Calculated properties

| formula | symmetry | system | theory | remark | result |
|---|---|---|---|---|---|
| α-quartz SiO2 | P3221 | S on O's site next to interstitial F, in its lowest form at each charge | r2SCAN | not checked against measurements | lowest principal value of the force dipole tensor at defect charge q = -1, Fermi level at the top of the valence band (positive when it dilates the crystal) 7.0 eV; intermediate principal double-force moment of the defect (elastic dipole, positive = expansive), charge -1, Fermi level at the top of the valence band 9.1 eV; P1 in the -1 charge state for EF = Ev (elastic dipole principal values ordered P1 ≥ P2 ≥ P3, positive for dilatation of the crystal) 13.2 eV |
| wurtzite GaN | No. 186 | zinc–fluorine defect pair (Zn_Ga–F_N), ground-state structure at each charge state q | r2SCAN | not checked against measurements | lowest principal value of the force dipole tensor at defect charge q = -1, Fermi level at the top of the valence band (positive when it dilates the crystal) -0.6 eV; intermediate principal double-force moment of the defect (elastic dipole, positive = expansive), charge -1, Fermi level at the top of the valence band 8.5 eV; P1 in the -1 charge state for EF = Ev (elastic dipole principal values ordered P1 ≥ P2 ≥ P3, positive for dilatation of the crystal) 14.7 eV |
| monoclinic Ga2O3 | - | hafnium–carbon defect pair (Hf_Ga–C_O), ground-state structure at each charge state q | HSE06 | the pair may not be bound; not checked against measurements | lowest principal value of the force dipole tensor at defect charge q = +1, Fermi level at the top of the valence band (positive when it dilates the crystal) 0.0 eV; intermediate principal double-force moment of the defect (elastic dipole, positive = expansive), charge +1, Fermi level at the top of the valence band 17.6 eV; P1 in the +1 charge state for EF = Ev (elastic dipole principal values ordered P1 ≥ P2 ≥ P3, positive for dilatation of the crystal) 18.7 eV |
| ordered Hf0.5Zr0.5O2 | No. 7 | vacancy–scandium defect pair (V_O–Sc_Hf), ordered phase of the alloy, minimum-energy defect configuration at each q | r2SCAN | the supercell may bias an open shell's anisotropy; not checked against measurements | lowest principal value of the force dipole tensor at defect charge q = 0 (positive when it dilates the crystal) -3.4 eV; intermediate eigenvalue of the elastic dipole tensor in charge state 0 (positive for lattice expansion) 0.1 eV; highest principal component of the elastic dipole tensor, P_max (charge state 0, positive for expansion of the host) 2.1 eV |
| polar orthorhombic HfO2 | No. 29 | tantalum–strontium defect pair (Ta_Hf–Sr_Hf), ground-state structure at each charge state q | HSE06 | not checked against measurements | lowest principal value of the force dipole tensor at defect charge q = -1, Fermi level at the top of the valence band (positive when it dilates the crystal) 11.7 eV; intermediate principal double-force moment of the defect (elastic dipole, positive = expansive), charge -1, Fermi level at the top of the valence band 13.2 eV; P1 in the -1 charge state for EF = Ev (elastic dipole principal values ordered P1 ≥ P2 ≥ P3, positive for dilatation of the crystal) 21.4 eV |
| 4H-SiC | - | carbon–carbon defect pair (C_i–C_i), ground-state structure at each charge state q | r2SCAN | not checked against measurements | lowest principal value of the force dipole tensor at defect charge q = 0 (positive when it dilates the crystal) 12.3 eV; intermediate eigenvalue of the elastic dipole tensor in charge state 0 (positive for lattice expansion) 16.7 eV; highest principal component of the elastic dipole tensor, P_max (charge state 0, positive for expansion of the host) 64.3 eV |
| alpha-Al2O3 | No. 167 | gallium–chlorine defect pair (Ga_Al–Cl_O), ground-state structure at each charge state q | HSE06 | not checked against measurements | lowest principal value of the force dipole tensor at defect charge q = +1, Fermi level at the top of the valence band (positive when it dilates the crystal) 15.1 eV; intermediate principal double-force moment of the defect (elastic dipole, positive = expansive), charge +1, Fermi level at the top of the valence band 20.7 eV; P1 in the +1 charge state for EF = Ev (elastic dipole principal values ordered P1 ≥ P2 ≥ P3, positive for dilatation of the crystal) 32.4 eV |
| monoclinic ZrO2 | - | germanium–aluminum defect pair (Ge_Zr–Al_Zr), ground-state structure at each charge state q | HSE06 | not checked against measurements | lowest principal value of the force dipole tensor at defect charge q = -3, Fermi level at the top of the valence band (positive when it dilates the crystal) -5.3 eV; intermediate principal double-force moment of the defect (elastic dipole, positive = expansive), charge -3, Fermi level at the top of the valence band 2.5 eV; P1 in the -3 charge state for EF = Ev (elastic dipole principal values ordered P1 ≥ P2 ≥ P3, positive for dilatation of the crystal) 18.5 eV |
| diamond cubic Si | - | oxygen–platinum defect pair (O_i–Pt_Si), ground-state structure at each charge state q | HSE06 | - | lowest principal value of the force dipole tensor at defect charge q = -1, Fermi level at the top of the valence band (positive when it dilates the crystal) -2.9 eV; intermediate principal double-force moment of the defect (elastic dipole, positive = expansive), charge -1, Fermi level at the top of the valence band 2.3 eV; P1 in the -1 charge state for EF = Ev (elastic dipole principal values ordered P1 ≥ P2 ≥ P3, positive for dilatation of the crystal) 19.4 eV |
| cubic InP | No. 216 | hydrogen–selenium defect pair (H_i–Se_P), ground-state structure at each charge state q | HSE06 | - | lowest principal value of the force dipole tensor at defect charge q = 0 (positive when it dilates the crystal) 4.4 eV; intermediate eigenvalue of the elastic dipole tensor in charge state 0 (positive for lattice expansion) 4.4 eV; highest principal component of the elastic dipole tensor, P_max (charge state 0, positive for expansion of the host) 4.7 eV |
| diamond-cubic Ge | Fd-3m | interstitial O, in the lowest form on its migration path | PBEsol | the same calculation in r2SCAN missed its lab check | lowest principal value of the force dipole tensor at defect charge q = 0 (positive when it dilates the crystal) 2.3 eV; intermediate eigenvalue of the elastic dipole tensor in charge state 0 (positive for lattice expansion) 2.5 eV; highest principal component of the elastic dipole tensor, P_max (charge state 0, positive for expansion of the host) 12.0 eV |